DFT results

HSE06 predicts that Zr on Y's site next to a vacancy of Y in cubic Y2O3 [Ia-3] (remark: the host may rearrange around Zr_Y–v_Y(+2); shallow levels aren't counted) has a highest stable charge of 2 e.

HSE06 gives Cd on Ga's site next to In on Ga's site in wurtzite GaN [P63mc] (remark: shallow levels aren't counted) a highest stable charge of 1 e and a lowest stable charge of -1 e.

HSE06 predicts that a Fe atom occupying an Al lattice site (FeAl) in w-AlN (remark: shallow levels aren't counted) has a highest stable charge of 1 e and a lowest stable charge of -1 e.

HSE06 predicts that a vacant Ti site (VTi) in tetragonal TiSrO3 (remark: sensitive to the host's soft mode; the perfect host can distort, which the reference lacks; the host may rearrange around v_Ti(0); v_Ti can rearrange into a lower defect; shallow levels aren't counted) has a highest stable charge of 0 e.

HSE06 predicts that Sc on Si's site in 4H-SiC [P63mc] (remark: shallow levels aren't counted) has a highest stable charge of 0 e and a lowest stable charge of -1 e.

HSE06 gives a Cl atom occupying an O lattice site (ClO) in monoclinic ZrO2 (remark: the host may rearrange around Cl_O(+3); shallow levels aren't counted) a highest stable charge of 3 e.

HSE06 gives the Cl–H complex (Cl_{O}–H_{i}) in β-Ga2O3 (remark: shallow levels aren't counted) a highest stable charge of 2 e and a lowest stable charge of 0 e.

HSE06 gives the Mo–Zn complex (MoIn–ZnIn) in c-In2O3 (remark: shallow levels aren't counted) a highest stable charge of 2 e and a lowest stable charge of 1 e.

HSE06 predicts that Mg on Hf's site next to Y on Hf's site in monoclinic HfO2 [P21/c] (remark: the host may rearrange around Mg_Hf–Y_Hf(+2); shallow levels aren't counted) has a highest stable charge of 2 e.

HSE06 predicts that the vacancy–H complex (Va_{O}–H_{i}) in rutile GeO2 (remark: shallow levels aren't counted) has a highest stable charge of 3 e.

HSE06 predicts that the N–H complex (N_{O}–H_{i}) in corundum (Al2O3) (remark: N_O–H_i(+4) may not be converged; the host may rearrange around N_O–H_i(+4); shallow levels aren't counted) has a highest stable charge of 4 e.

HSE06 predicts that Cu in an interstitial position (Cu_{i}) in low quartz (SiO2) (remark: shallow levels aren't counted) has a highest stable charge of 2 e.

HSE06 predicts that the Be–O complex (BeIn–OP) in zinc-blende InP [F-43m, cubic] (remark: shallow levels aren't counted) has a highest stable charge of 2 e and a lowest stable charge of 0 e.

HSE06 gives Al on La's site next to a vacancy of La in hexagonal La2O3 [P-3m1] (remark: the host may rearrange around Al_La–v_La(0); Al_La–v_La can rearrange into a lower defect; shallow levels aren't counted) a highest stable charge of 0 e.

HSE06 gives the F–Zn complex (FO–ZnSn) in rutile SnO2 (remark: shallow levels aren't counted) a highest stable charge of 1 e and a lowest stable charge of -1 e.

HSE06 predicts that the Ti–vacancy complex (TiHf–VHf) in hafnon (HfSiO4) (remark: the host may rearrange around Ti_Hf–v_Hf(+2); shallow levels aren't counted) has a highest stable charge of 2 e.